First-principles data

DFT-r2SCAN predicts that LiCu₂Mn₆Te₉ in Pmmn has a mass per unit volume of 5.11 g cm⁻³, an energy above the lowest-energy combination of other phases of 74 meV atom⁻¹, an energy of cohesion of 3.18 eV per atom and a D(EF) of 0.38 per eV per atom. r2SCAN+U, with HSE06's ε∞ gives CuTiO3 in C2/m a static dielectric constant ε0 of 25. r2SCAN+U predicts that the (110) Ag₂BiNi₂(AsO₄)₃ surface in I4₁/acd has a workfunction of 6.3 eV. DFT-r2SCAN predicts that CuAu-ordered GaAlN₂ (temperature: 300) has a c-axis phonon thermal conductivity κph at T = 300 K (Boltzmann transport equation, r²SCAN meta-GGA) of 118.61 W/m·K and a lattice thermal conductivity enhancement on isotopic purification at 300 K (r2SCAN) of 6.6 %. DFT-r2SCAN gives Ti₂VMo₂ in I4/mmm (remark: the magnetic order is undecided) a highest magnetic moment on any atom of 0.44 μB, a magnetic polarization J of 0.00 T, an absolute DOS spin polarization at EF of 0.00 % and an energy of the lowest non-ferromagnetic order relative to the ferromagnetic state of -0.8 meV per magnetic atom. r2SCANh predicts that NaReO₄ in I4₁/a (remark: without LO-TO splitting) has a highest Γ-point phonon frequency of 1013 cm^-1. r2SCAN+U gives PbBiFeTiO6 in Pc a V/N of 13 Å^3/atom. DFT-r2SCAN gives CaPb₂WO₆ in Pa3̄ an E_form of -2.2 eV per atom. r2SCANh gives Al11O15N in P1 a static dielectric constant ε0 of 9. r2SCAN with independent particles and HSE06's gap, at 589 nm gives Tl4ZnNb2O8 in C2/m a birefringence Δn at 589 nm for a photon energy below the direct gap of 0.027 and a sub-direct-gap refractive index n(589 nm) of 2.21. r2SCAN+U predicts that the (010) surface of columbite-type NiV2O6 in Pbcn has an ionisation energy of 8.0 eV. DFT-r2SCAN gives Ruddlesden–Popper Sr3V2O7 in I4/mmm a rigidity modulus of 87 GPa and a Young's modulus E of 221 GPa. r2SCAN+rVV10 gives Y₃Te₅ in Pmmm a bulk elastic modulus of 53 GPa. DFT-PBEsol predicts that Co2MnSn in Fm-3m has a mean spin polarisation of the phonon-limited current of 75 %, a phonon-limited current spin polarization P, maximized over direction of 75 %, a magnitude of the mean spin polarization P of the phonon-limited conductivity of 75 % and a phonon-limited electrical resistivity at 300 K in the lowest-resistivity direction of 8.07 μΩ-cm. DFT-r2SCAN gives Ba₂MoO₅ in Pna2₁ a piezoelectric d coefficient for hydrostatic loading of 30.4 pC/N, a minimum principal strain per unit electric field along the polar axis of -15.7 pC/N, a maximum shear-mode piezoelectric charge coefficient of 34.0 pC/N and a maximum thickness-shear mode (TSM) coupling k² of 9.8 %. DFT-r2SCAN gives SrThAsP in R3m a high-frequency dielectric constant ε∞ (r2SCAN) of 11.00. r2SCAN+rVV10 predicts that LiMg₄Cu₄Ge₄ in P4̄3m has an E_form of -0.2 eV per atom. DFT-HSE06 predicts that Mg₆NbO₈ in Cmmm has a computed bandgap of 1.2 eV. DFT-r2SCAN predicts that BaCa₆Pd₃O₁₂ in C2 has a V/N of 13 Å^3/atom. DFT-r2SCAN predicts that LaMgTaO₅ in P4/nmm has an electronic dielectric constant of 3.34, a minimum optical phonon frequency at q = 0 of 91 cm^-1, a highest optical phonon frequency for q → 0 including the nonanalytic term of 1022 cm^-1, a frequency of the softest polar mode of 146 cm^-1 and a zero-frequency birefringence of 0.97. r2SCAN+rVV10 gives Bi₂OF₄ in P1̄ an E_form of -2.4 eV per atom. DFT-r2SCAN predicts that the (101̄3) AlTi₄N₅ surface in P3m1 has a surface energy of 1.5 J/m^2. DFT-PBEsol gives Fr₂Rb₂Se in R3̄m a rigidity modulus of 2 GPa and a Young's modulus E of 5 GPa. r2SCAN+rVV10 gives K₂Ag₂Au in Immm a spectral bandwidth of optical hyperbolicity of 1.49 eV, a chroma √(a*² + b*²) of 2, a lightness index L* of 76, a redness (a*) of -1, a CIELAB b* of -2 and a lowest plasma energy ħω_p over all polarisations of 2.92 eV.